compound	space group	case	method	remark	result
Mg2SnSiN4	I-4, No. 82	-	PET-OMat-S (machine-learned potential)	-	average volume per atom 12.5 Å³ per atom
Pd	I4/mmm, No. 139	neutral point defect V_Pd, biaxial ε∥ = +1% on (001), 27 atoms/cell	DFT-r2SCAN	doubtful	D(E) averaged from about 0.4 eV below to about 0.4 eV above EF 1.522 states/eV per atom
half-Heusler MnPtSb	-	(110) surface, film 11.0 angstroms in thickness	DFT (LDA)	-	workfunction 4.68 eV
La-Ni-In compound La2Ni2In	P4/mbm, No. 127	(100) surface, film 7.5 angstroms in thickness	DFT-PBEsol	-	workfunction 2.67 eV
BiSb3Se3Te3	P1, No. 1	-	PBE+D3(BJ)	-	calculated HOMO-LUMO gap 0.103 eV
In2Al2BAs5	Cm	(010) surface, 7.9 Å film	PBEsol+D3(BJ)	-	electron affinity 4.34 eV
TaNbP2	P-6m2	(11-20) surface, 8.3 Å film	MACE-MPA-0 (machine-learned potential)	-	γ_surf 2.03 J m⁻²
alpha-Mg3Bi2	P-3m1	(11-20) surface, 4.7 Å film	DFT-PBE	-	γ_surf 0.34 J m⁻²
TlAlF4	I4/mcm	Ge substituting for Al, 1 in 4	SevenNet-l3i5 (machine-learned potential)	-	energy of substitution 5.90 eV
CaAl2PbSi	P3m1	(11-20) surface, 6.5 Å film	revPBE	-	valence band maximum below the vacuum level 3.55 eV
MoPt2-type VNi2	-	(010) surface, film 3.5 angstroms in thickness	DFT-PBEsol	-	D(E) averaged from about 0.2 eV below to about 0.2 eV above EF 2.193 states/eV per atom
GaAlSb2 (gallium aluminum antimonide)	R3m, No. 160	(11-20) surface, film 4.3 angstroms in thickness	DFT-PBEsol	-	valence band maximum below the vacuum level 5.01 eV
TiTaSi4 (titanium tantalum silicide)	P2/c, No. 13	point defect Zr_Ti, dopant: Zr, 16.7%	DFT-PBE	-	D(E) averaged from about 0.4 eV below to about 0.4 eV above EF 0.273 states/eV per atom
fluorite-type CoSi2	Fm-3m, No. 225	(111) surface, film 9.3 angstroms in thickness	DFT-PBE	-	mean distance to the closest neighbouring atom 2.307 angstrom; film thickness measured between the outermost atomic centers 7.667 angstrom; minimum nearest-neighbour distance 2.292 angstrom
BiSbS3	R3m, No. 160	sheet, layer count 3	HSE06@PBE	doubtful	electron affinity 5.03 eV
V2TaMoC4 (vanadium tantalum molybdenum carbide)	C2/m, No. 12	(010) surface, film 6.0 angstroms in thickness	vdW-DF-cx	-	workfunction 4.23 eV
Fe-Co-Ni compound Fe2CoNi	P4/mmm, No. 123	(110) surface, film 8.2 angstroms in thickness	EAM (force field)	-	γ_surf 1.66 J m⁻²
Mo3Se5S	-	sheet	DFT-PBE	doubtful	electron affinity 4.02 eV
Sb2SSeTe	R3m, No. 160	sheet, layer count 2	r2SCAN+D4	doubtful	valence band maximum below the vacuum level 5.98 eV
WMoN2 (tungsten molybdenum nitride)	P3m1, No. 156	neutral point defect V_Mo (site 2 of 2), pure-element reservoirs, 32-atom supercell	PET-OMat-S (machine-learned potential)	-	defect formation enthalpy ΔHf -0.27 eV
Hf2ZrS5Se	Cm, No. 8	-	DFT-PBE	-	mh* (harmonic average over directions) 0.638 m_0
W2MoSi6	C2/m	(100) surface, 11.7 Å film	WC	-	D(E) averaged from about 0.2 eV below to about 0.2 eV above EF 0.403 states/eV per atom
Mo4TeSeS6	-	sheet	HSE03	-	calculated bandgap energy 1.85 eV
HfTaCN	P1	Bi substituting for Hf (site 2 of 3), 1 in 6	DFT-PBEsol	-	energy of substitution 7.60 eV
OsCoSb4	P2/m	(110) surface, 11.3 Å film	PET-OMat-S (machine-learned potential)	-	γ_surf 0.82 J m⁻²
InSe	R3m	sheet, 3 layers	DFT (LDA)	doubtful	valence band maximum below the vacuum level 5.56 eV
InGaAlN3 (indium gallium aluminum nitride)	P3m1, No. 156	neutral point defect V_Ga, 24-atom supercell, -1.5% in-plane biaxial strain, (0001)-oriented in the ordered crystal's frame, pure-element reservoirs	DFT-PBE	-	defect formation enthalpy ΔHf 6.58 eV
Co-Pd compound CoPd	P-6m2, No. 187	(11-20) surface, film 9.3 angstroms in thickness	DFT-PBE	-	workfunction 4.32 eV
In2ScGa2AlN6	Cm, No. 8	-	RPBE	doubtful: it includes the strain energy of another functional's geometry	mixing energy relative to In2Ga3AlN6 and In2Sc3AlN6 in the Cm structure 13.27 meV/atom
WMoSe4 (tungsten molybdenum selenide)	Pmma, No. 51	sheet, layer count 4	PBE+D3(BJ)	-	cleavage energy Ecl 0.60 J m⁻²
Al3GaPAs2Sb	Cm, No. 8	-	DFT-PBEsol	-	density 3.989 g/cm3; mean distance to the closest neighbouring atom 2.434 angstrom; lattice parameter a 13.45 angstrom; lattice constant b 4.055 angstrom; unit cell dimension c 7.024 angstrom; cell angle beta (conventional cell) 99.98 °
CoNiSi4 (cobalt nickel silicide)	R-3m, No. 166	point defect As_Si (4-fold site), 1 in every 16 substituted	DFT-PBE	-	D(E) averaged from about 0.4 eV below to about 0.4 eV above EF 0.219 states/eV per atom